DFT results

Q: What does DFT-PBEsol give for RbKMgSnTe4 in P422, no. 89?
A: The energy difference ΔE with respect to the I222 ordered configuration is 10.64 meV per atom and the m_h* (harmonic average over directions) is 0.701 m_0.